First-principles data

## Hg$_{5}$O$_{3}$ (space group C2, No. 5), temperature: 600, doping: 20
DFT-r2SCAN results
conductivity mass with 10²⁰ electrons per cm³ at 600 K: 0.54 mₑ
complexity factor with 10²⁰ electrons per cm³ at 600 K: 1.2
peak power factor with electrons at 600 K for 10 fs along the best axis: 15.0 μW/(cm K²)
conductivity mass with 10²⁰ holes per cm³ at 600 K: 1.93 mₑ
complexity factor with 10²⁰ holes per cm³ at 600 K: 2.2
peak power factor with holes at 600 K for 10 fs along the best axis: 34.0 μW/(cm K²)

## Hg5O2 (space group P-1), temperature: 600, doping: 20
DFT-r2SCAN results
conductivity mass with 10²⁰ electrons per cm³ at 600 K: 0.25 mₑ
complexity factor with 10²⁰ electrons per cm³ at 600 K: 1.2
conductivity mass with 10²⁰ holes per cm³ at 600 K: 0.86 mₑ
complexity factor with 10²⁰ holes per cm³ at 600 K: 5.7
peak power factor with holes at 600 K for 10 fs along the best axis: 93.3 μW/(cm K²)